Computed values

Within hybrid DFT (HSE06), AuCu$_2$Pt$_2$Ba [#66] is found to have a density of states within about 0.4 eV of the Fermi level of 0.249 states/eV per atom.